First-principles data

PBEsol gives Ga2CoFe in P4/mmm ([110] axis strained by -3.6%, remaining dimensions unchanged) (remark: doubtful) an elastic strain energy of 18.87 meV atom⁻¹.

PET-OMAD-S (machine-learned potential) gives tetragonal BTO in P4mm (+1.5% biaxial (001) strain at constant perpendicular cell length) an elastic strain energy of 6.667 meV atom⁻¹ and an average in-plane stress (σxx + σyy)/2 (tensile > 0) of 5.375 GPa.

GFN1-xTB (tight binding) predicts that NbTi9 in P-6m2 (uniaxial strain ε = +1.5% along [0001]) has an elastic strain energy of 2.591 meV atom⁻¹ and a tension-positive uniaxial stress of 2.681 GPa.

PBE+D3(BJ) predicts that Mo2S2SeTe in P3m1 (+1.2% biaxial strain in the (0001) plane) has an elastic strain energy of 3.765 meV atom⁻¹ and an average in-plane stress (σxx + σyy)/2 (tensile > 0) of 2.716 GPa.

PBE+D3 predicts that stannic oxide in P63mc ((0001)-plane biaxial strain: +3%) has an elastic strain energy of 20.40 meV atom⁻¹ and an average in-plane stress (σxx + σyy)/2 (tensile > 0) of 7.963 GPa.

PBEsol predicts that AlPbGeH in P3m1 (uniaxial strain ε = -1.5% along [0001]) has an elastic strain energy of 0.656 meV atom⁻¹ and a tension-positive uniaxial stress of -0.649 GPa.

LDA gives ordered Si0.5Ge0.5 in P3m1 ([11-20] axis strained by +3.6%, remaining dimensions unchanged) an elastic strain energy of 13.71 meV atom⁻¹ and a tension-positive uniaxial stress of 5.730 GPa.

SevenNet-l3i5 (machine-learned potential) predicts that Ni4CoSi10 in I4/mmm (uniaxial strain ε = -3% along [100]) has an elastic strain energy of 2.478 meV atom⁻¹ and a tension-positive uniaxial stress of -1.908 GPa.

PBE gives NiCoIr2Si4 in Pm ([001], [010] shear strain component = +1.8%) an elastic strain energy of 1.499 meV atom⁻¹ and a shearing stress (τ) of 1.998 GPa.

GFN1-xTB (tight binding) predicts that ordered Ga0.2Al0.8As in Imm2 (uniaxial strain ε = -0.5% along [001]) has an elastic strain energy of 0.084 meV atom⁻¹ and a tension-positive uniaxial stress of -0.240 GPa.

MACE-MPA-0 (machine-learned potential) predicts that NbW3CN3 in Cm (+3% biaxial strain in the (001) plane) has an elastic strain energy of 36.35 meV atom⁻¹ and an average in-plane stress (σxx + σyy)/2 (tensile > 0) of 17.96 GPa.

PBE predicts that a sheet of WTaTe4 (-1.5% biaxial strain in its plane) (remark: doubtful) has an elastic strain energy of 6.577 meV atom⁻¹.

SevenNet-0 (machine-learned potential) gives ordered Ta0.25Nb0.75WMo in Cm (uniaxial strain ε = +3% along [100]) an elastic strain energy of 3.629 meV atom⁻¹ and a tension-positive uniaxial stress of 2.279 GPa.

PBE predicts that TiSi2O6 in C2 ((001)-plane biaxial strain: -1.5%) has an elastic strain energy of 1.400 meV atom⁻¹ and an average in-plane stress (σxx + σyy)/2 (tensile > 0) of -0.975 GPa.

CHGNet 0.3.0 (machine-learned potential) predicts that AlBiTiScO6 in R3 ((0001)-plane biaxial strain: +1.6%) has an elastic strain energy of 3.745 meV atom⁻¹ and an average in-plane stress (σxx + σyy)/2 (tensile > 0) of 3.209 GPa.

PET-OMat-S (machine-learned potential) predicts that Sn2Si4C5Ge in P3m1 (+3% biaxial strain in the (0001) plane, other dimensions held) has an elastic strain energy of 23.86 meV atom⁻¹ and an average in-plane stress (σxx + σyy)/2 (tensile > 0) of 8.544 GPa.